Calculated properties

According to DFT (PBEsol), Ge3Si (space group P-4m2) (remark: doubtful: it includes the strain energy of another functional's geometry) has an E_form of 0.0 eV/atom.
According to DFT (PBEsol), AgCsGe2Cl6 (space group P4/mmm) has an E_form of -0.9 eV/atom.
At the DFT (PBEsol) level, Cd4TeSe3 (space group P-43m) shows an E_form of -0.5 eV/atom.
According to PET-OMat-S (machine-learned potential), Ga5SbAs4 (space group R3m) has an E_form of -0.3 eV/atom.
At the DFT (PBE) level, Cd3SSe2 (space group P-3m1) (remark: doubtful: it includes the strain energy of another functional's geometry) shows an E_form of -0.5 eV/atom.
At the DFT (PBEsol) level, TaW3Se6Te2 (space group P-6m2) (remark: doubtful: it includes the strain energy of another functional's geometry) shows an E_form of -0.5 eV/atom.
At the DFT (r2SCAN) level, Sn2Ge3Si7 (space group Cm) shows an E_form of 0.1 eV/atom.
According to MACE-MPA-0 (machine-learned potential), Ti3ZrN4 (space group Pm-3m) has an E_form of -1.7 eV/atom.
At the SevenNet-l3i5 (machine-learned potential) level, Al3BSb2As2 (space group Pmm2) shows an E_form of -0.1 eV/atom.
According to SevenNet-l3i5 (machine-learned potential), WNbCN (space group Fdd2) has an E_form of -0.5 eV/atom.
At the PET-OMat-S (machine-learned potential) level, Pb2CdTe3 (space group C2) shows an E_form of -0.4 eV/atom.
At the DFT (r2SCAN) level, TiZr4N5 (space group R-3m) shows an E_form of -2.0 eV/atom.